[GGA-PBEsol] Cd₃In (Pm3̄m), structure optimized with r2SCAN (remark: the lattice has imaginary phonons at 295 K in one or more functionals): ⟨vF⟩ = 15.0 ×10⁵ m/s